- reaction AlH3(N(CH3)3)* → AlH2(N(CH3)3)* + H* on Ru(0001) precovered with 3.1 Me-amd per nm², 1.59 nm² cell, Me-amd: N,N'-dimethylacetamidinate: RPBE//rev-vdW-DF2 (remark: the clean surface's cell may differ in width) transition-state energy relative to that on the clean surface, both referenced to the gas phase 3.43 eV
- the reaction SiH(CH3)3* → SiH(CH3)2* + CH3* on Mo(110) precovered with 10.7 F per nm², 1.12 nm² cell: r2SCAN+rVV10//rev-vdW-DF2 (remark: the same calculation in rev-vdW-DF2 missed its lab check on clean surfaces' barriers; the layer has a lower arrangement that the search missed; the layer rearranges into a higher form than its reference, and a lower one may exist; only an estimate, as no saddle converged; the clean surface's value is doubtful) transition-state energy relative to that on the clean surface, both referenced to the gas phase 0.01 eV